Computed values

| Formula | Symmetry | System | Theory | Result |
|---|---|---|---|---|
| MgPd5Bi | P4/mmm | neutral Mg vacancy, 28-atom cell | r2SCAN | mean outward shift of the defect site's first shell of neighbours -0.034 Å; largest shift of a host atom 0.050 Å |
| HfZrN | P3m1, #156 | (11-20) slab, 8.1 Å thick layer | mBEEF | density of states within about 0.2 eV of the Fermi level 0.635 states/eV per atom |
| BaY<sub>2</sub>S<sub>3</sub> | P-3m1, #164 | (10-10) slab, 13.8 Å thick layer | HSE06 | work function 3.57 eV |
| SiO<sub>2</sub> | C2/c, #15 | Si-site Ir (site 2 of 2), 1 in every 18 substituted | LDA | net spin moment of the cell 1 μB; largest spin moment on one atom 0.557 μB |